Computed values

At the PBEsol level, orthorhombic KNa₂Cl₃ in Immm ([100] axis strained uniaxially by +2%) shows a longest distance from K to its first shell of neighbours of 3.047 Å and a mean transverse strain of -0.567 %.
At the PBEsol level, orthorhombic KFeCl₃ in Pnma (biaxial ε∥ = +0.75%, (010) plane) shows a longest distance from K to its first shell of neighbours of 3.351 Å and a strain normal to the (010) plane of -0.420 %.
At the PBEsol level, orthorhombic K₂GeAs₂ in Ibam (biaxial ε∥ = +3%, (001) plane) shows a longest distance from K to its first shell of neighbours of 3.630 Å and a strain normal to the (001) plane of -0.684 %.
According to PBE, monoclinic ordered Rb₀.₅K₀.₅LaTe₂ in C2/m ([001] axis strained uniaxially by +0.5%) has a longest distance from K to its first shell of neighbours of 3.656 Å and a mean transverse strain of -0.141 %.
At the PBE level, orthorhombic K₅RbS₆ in Amm2 (biaxial ε∥ = -1.5%, (100) plane) shows a longest distance from K to its first shell of neighbours of 3.337 Å and a strain normal to the (100) plane of 1.378 %.
At the r2SCAN level, KNaNiF4 in Fmm2 (-0.5% biaxial strain in the (001) plane) shows a longest distance from K to its first shell of neighbours of 2.784 Å and a strain normal to the (001) plane of 0.317 %.
According to r2SCAN, monoclinic K₆Si₂O₇ in P2₁/c (pressurized to 8 GPa) has a longest distance from K to its first shell of neighbours of 2.885 Å and a change in volume of -11.98 %.
At the r2SCAN level, orthorhombic KAlSTe in Pmm2 (pressurized to 4.5 GPa) shows a longest distance from K to its first shell of neighbours of 3.223 Å and a change in volume of -10.35 %.
At the PBE level, monoclinic KLuAg₈Sb₄ in C2/m (pressurized to 3 GPa) shows a longest distance from K to its first shell of neighbours of 3.873 Å and a change in volume of -5.065 %.
At the PBE level, monoclinic ordered Rb₀.₅K₀.₅Au₃S₂ in Cm ([001] axis strained uniaxially by -2.25%) shows a longest distance from K to its first shell of neighbours of 4.004 Å and a mean transverse strain of 1.046 %.
According to PBE, orthorhombic KScHf₂O₆ in Amm2 (pressurized to 7.5 GPa) has a longest distance from K to its first shell of neighbours of 3.564 Å and a change in volume of -4.864 %.
At the PBE level, monoclinic ordered K₀.₈Na₀.₂Cl in C2/m (biaxial ε∥ = +1%, (001) plane) shows a longest distance from K to its first shell of neighbours of 3.226 Å and a strain normal to the (001) plane of -0.695 %.
At the PBEsol level, KSrFe4As4 in C2/m shows a longest distance from K to its first shell of neighbours of 3.845 Å.
At the PBEsol level, monoclinic K₂PbSnO₃ in C2 (biaxial ε∥ = +2%, (001) plane) shows a longest distance from K to its first shell of neighbours of 3.023 Å and a strain normal to the (001) plane of -1.107 %.
According to r2SCAN, orthorhombic K₃TaNb₂O₉ in Amm2 (biaxial ε∥ = +4.5%, (100) plane) has a longest distance from K to its first shell of neighbours of 3.237 Å and a strain normal to the (100) plane of -2.280 %.